Within DFT-r2SCAN, GaAl5P3Sb3 in No. 25 is found to have a lattice constant a of 4.109 Å, a lattice constant b of 12.43 Å, a lattice constant c of 5.763 Å, a density of 3.740 g/cm³ and a mean distance to the nearest neighbour of 2.460 Å.
Within DFT (LDA), CSi3 in No. 10 is found to have a density of states within about 0.4 eV of the Fermi level of 0.165 states/eV per atom and a highest zone-centre vibration of the computed cell of 844.4 cm⁻¹.
Within PET-OMAD-S+D3(BJ) (machine-learned potential), KNa2SbS2Se2 in No. 42 is found to have a bulk modulus of 25 GPa.
ordered In0.2Ga0.6Al0.2Sb in No. 44 was studied in DFT-r2SCAN, where its volume equals 30.2 Å³ per atom.